When Rb2Na2CeSe4 (C2/m) is calculated with r²SCAN+rVV10, the energy above hull is 55 meV/atom, the cohesive energy is 3.64 eV/atom and the density is 4.10 g/cm³.